DFT results

## O6 Re2 Sc1 (P2₁/c), (010)-oriented surface
r2SCAN+rVV10 results
surface energy: 2.20 J/m2

## InZr4N3 (P63/mmc)
PBEsol results
bulk modulus: 187 GPa

## As1 Cd1 P1 (Pna2₁)
r²SCAN results
bulk modulus: 56 GPa

## Ag8 Ge4 Hg3 Mo1 O16 (C2)
r²SCAN results
largest local moment: 0.77 μB
magnetization: 0.00 T
energy of the lowest non-ferromagnetic order relative to the ferromagnetic state: -10 meV per magnetic atom

## Ag2CdSiTe3Se (Cm)
r2SCAN+rVV10 results
mean atomic volume: 29.4 Å3/atom

## Fe4Ni15Sn (P4/mmm)
r²SCAN results
formation energy from the elements: -0.12 eV atom⁻¹

## Ag1 In2 Sc1 (P4/mmm)
PBEsol results
magnetic moment per atom: 0.00 μB per atom

## B1 Mo1 Tc2 (Cmcm), (112)-oriented surface
r²SCAN results
surface energy: 3.18 J/m2